Computed values

With r²SCAN+rVV10, we obtain for a Pd7Se2(10-1)/HfW2(100) stack a work of separation per unit area of 4.86 J/m², a shortest nearest-neighbor distance across the interface of 2.58 Å and a contact potential of 1.11 eV. With r²SCAN with HSE06 band edges, we obtain for Dy deposited on GaSb(001) (remark: this method failed a lab check: a barrier's change between two contacts on one III–V crystal; this method failed a lab check: a barrier's change between two nitrides or other such compounds on Si or Ge; 4f levels left out) an electron Schottky barrier of -0.0481 eV and a hole Schottky barrier of 0.586 eV. With r²SCAN+rVV10 with HSE06 band edges, we obtain for the Xe(111)/Y3TaO7(110) heterointerface a VBO (Xe − Y3TaO7) of -1.27 eV and a CBO (Xe − Y3TaO7) of 0.633 eV. Calculations on a Ta5B6(010)/NbB(010) stack with r²SCAN+rVV10 yield a shortest nearest-neighbor distance across the interface of 2.36 Å.